Computed values

Ni6In2N (Fm-3m), (111) surface, 17.3 Å film / DFT-r2SCAN / surface energy 1.33 J/m²
CaZnGe (P6_3/mmc), substitutional Ni on the Zn site, 1 out of 8 / DFT-HSE06 / substitution energy 0.50 eV
Zn3S2Te (P6_3mc) / Stillinger-Weber (force field) / volume 22.9 Å³ per atom
CsKAs2F8 (C2) / DFT-PBEsol / volume 18.9 Å³ per atom
HfWO4, (100)-cut slab, thickness ≈ 10 Å, indexed as {110} in the underlying tetragonal cell, Se substituted for the outermost O / DFT-PBEsol / work function 5.19 eV
L12 NbRu3 (Pm-3m), substitutional vanadium on the Nb site, 1 out of 8 / HISS / density of states within about 0.4 eV of the Fermi level 0.772 states/eV per atom
Ti5As2S (Pbam), (100) slab, slab thickness = 10.2 Å / DFT-r2SCAN / density of states within about 0.2 eV of the Fermi level 0.875 states/eV per atom
Hf5In3 (P4/mmm), (110) surface, 4.3 Å film / BLYP / work function 3.34 eV
In6Ga2As5Sb3 (Pm), substitutional Sn on the As site (site 3 of 5), 1 out of 10 / DFT-PBEsol / substitution energy 0.78 eV
CaCu2Al2 (P4/nmm), (100) surface, 8.3 Å film / DFT-r2SCAN / work function 3.91 eV
V7Mo2 (C2/m), (100) slab, slab thickness = 17.9 Å / HISS (remark: doubtful: it includes the strain energy of another functional's geometry) / surface energy 2.95 J/m²
Al2Ga6TeS5Se2 (Cm) / rev-vdW-DF2 / mean distance from Te to its 3 nearest neighbours 2.615 Å / mean distance from S to its 3 nearest neighbours 2.379 Å
Rb2CaThSe4 (P2/m) / DD-r²SCANH / computed widest gap near the Fermi level 3.592 eV / computed gap between filled and empty levels 3.592 eV
Rh8Al7Sb (I4/mmm), near configuration / HSEsol (remark: doubtful: it includes the strain energy of another functional's geometry) / interaction energy of the pair (negative for attraction) -0.500 eV
Ba4Au5Ge3 (Cm), neutral vacancy on the Ge sublattice (next to 3 Au), 36 atoms per supercell / TM / density of states within about 0.4 eV of the Fermi level 0.439 states/eV per atom
Pd6ZnBi (P4/mmm), neutral vacancy on the Bi sublattice, 32 atoms per supercell / vdW-DF3-opt2 / density of states within about 0.4 eV of the Fermi level 0.827 states/eV per atom